Computed values

With r2SCAN, we obtain for Sn-doped GaSb (F-43m, 2.7×10²⁰ cm⁻³, 1.56% of Ga sites substituted) (periodic dopant array, charge state q = 0, cell fixed to the undoped r2SCAN+rVV10 lattice, no SOC) (remark: not checked against measurements) a dopant scattering potential for electrons (rms matrix element times cell volume, between states 0.89 Å⁻¹ apart and 0.18 eV from the band edge) of 53 eV Å³.

With LAK on r2SCAN geometries, we obtain for MgZnO2 (Pmc2₁) containing 6.6×10²⁰ cm⁻³ Ga dopants on Mg sites (Ga occupancy of 3.12% of the Mg sites) (ordered alloy, periodically repeated neutral dopants, lattice constants fixed at the undoped r2SCAN values, no SOC) (remark: not checked against measurements) a dopant scattering potential for electrons (rms matrix element times cell volume, between states 0.56 Å⁻¹ apart and 0.78 eV from the band edge) of 110 eV Å³.

With r2SCAN, we obtain for Cl-doped ZnSe (F-43m, 3.4×10²⁰ cm⁻³, 1.56% of Se sites substituted) (regularly spaced neutral dopants, constrained to the pristine r2SCAN cell, no SO coupling) (remark: not checked against measurements) a dopant scattering potential for electrons (rms matrix element times cell volume, between states 0.48 Å⁻¹ apart and 0.94 eV from the band edge) of 97 eV Å³.

Calculations on Fd-3m diamond containing 5.5×10²¹ cm⁻³ of substitutional As (3.12% of all C sites) (regularly spaced neutral dopants, constrained to the pristine r2SCAN cell, no SO coupling) with LAK on r2SCAN geometries (remark: not checked against measurements) yield a dopant scattering potential for electrons (rms matrix element times cell volume, between states 1.25 Å⁻¹ apart and 0.34 eV from the band edge) of 14 eV Å³.

Calculations on cubic SrTiO3 (Pm-3m) with Ce on 6.25% of the Ti sites (1.0×10²¹ cm⁻³) (periodic array of neutral dopants, at the undoped r2SCAN lattice, no spin-orbit coupling) with r2SCAN (remark: not checked against measurements; forms that distort the whole host were lower) yield a dopant scattering potential for electrons (rms matrix element times cell volume, between states 0.80 Å⁻¹ apart and 0.09 eV from the band edge) of 120 eV Å³.

Calculations on F-substituted Zn2SnO4 (P4122) (1.56% O-site substitution, [F] = 7.7×10²⁰ cm⁻³) (neutral dopants in a periodic cell, adjacent to 3 Zn and 1 Sn, pure-host r2SCAN lattice, point group 1 at the site, spin-orbit coupling excluded) with LAK on r2SCAN geometries (remark: not checked against measurements; another form is close in energy, and other methods may prefer it) yield a dopant scattering potential for electrons (rms matrix element times cell volume, between states 0.63 Å⁻¹ apart and 1.11 eV from the band edge) of 59 eV Å³.

With TASK on r2SCAN geometries, we obtain for α-Ga2O3 (R-3c) doped with Hf on 1.56% of the Ga sites (6.5×10²⁰ cm⁻³) (regularly spaced neutral dopants, constrained to the pristine r2SCAN cell, no SO coupling) (remark: not checked against measurements) a dopant scattering potential for electrons (rms matrix element times cell volume, between states 0.59 Å⁻¹ apart and 1.04 eV from the band edge) of 23 eV Å³.

With r2SCAN, we obtain for Si3Ge (P-4m2) with C on 0.521% of the Si sites (1.9×10²⁰ cm⁻³) (ordered alloy, periodic array of neutral dopants, site beside 4 Si, at the undoped r2SCAN lattice, site symmetry -42m, no spin-orbit coupling) (remark: not checked against measurements; another form is close in energy, and other methods may prefer it) a dopant scattering potential for electrons (rms matrix element times cell volume, between states 0.40 Å⁻¹ apart and 0.20 eV from the band edge) of 30 eV Å³.

Calculations on Zn2SnO4 (P4122) with Hf on 12.5% of the Sn sites (1.5×10²¹ cm⁻³) (periodic array of neutral dopants, at the undoped r2SCAN lattice, no spin-orbit coupling) with LAK on r2SCAN geometries (remark: not checked against measurements) yield a dopant scattering potential for electrons (rms matrix element times cell volume, between states 0.81 Å⁻¹ apart and 1.69 eV from the band edge) of 43 eV Å³.

With r2SCAN, we obtain for CdTe (F-43m) with Al on 1.56% of the Cd sites (2.3×10²⁰ cm⁻³) (periodic array of neutral dopants, at the undoped r2SCAN+rVV10 lattice, no spin-orbit coupling) (remark: not checked against measurements) a dopant scattering potential for electrons (rms matrix element times cell volume, between states 0.42 Å⁻¹ apart and 0.82 eV from the band edge) of 160 eV Å³.

With HSE06 on r2SCAN+rVV10 geometries, we obtain for Br-substituted 2H-WSe2 (P63/mmc, 2.08% of Se replaced, N_Br = 6.7×10²⁰ cm⁻³) (bulk layered structure, periodically repeated neutral impurities, r2SCAN+rVV10 lattice of the pure host, spin-orbit coupling not included) (remark: not checked against measurements; its carriers are neither clearly free nor bound) a dopant scattering potential for electrons (rms matrix element times cell volume, between states 0.64 Å⁻¹ apart and 0.01 eV from the band edge) of 55 eV Å³.

Calculations on InN:Se (P6₃mc) with [Se] = 8.9×10²⁰ cm⁻³ (2.78% of N sites) (regularly spaced neutral dopants, constrained to the pristine r2SCAN cell, no SO coupling) with TASK on r2SCAN geometries (remark: not checked against measurements) yield a dopant scattering potential for electrons (rms matrix element times cell volume, between states 0.55 Å⁻¹ apart and 1.44 eV from the band edge) of 43 eV Å³.